{"formula": "chalcopyrite CdSnAs2", "case": "Ga-for-Sn substitution, substituted fraction x = 1/8", "xc": "r²SCAN", "lattice constant a [Å]": 6.096, "c [Å]": 12.04, "⟨dNN⟩ (dopant site, 4-fold coordination) [Å]": 2.473, "change in cell volume per atom [%]": -1.663}
{"formula": "SrCuSb", "sg": "P63/mmc", "case": "S substituting for Sb, 1 in 8", "xc": "r²SCAN", "lattice constant a [Å]": 4.452, "c [Å]": 8.940, "⟨dNN⟩ (dopant site, 3-fold coordination) [Å]": 2.485, "change in cell volume per atom [%]": -2.215}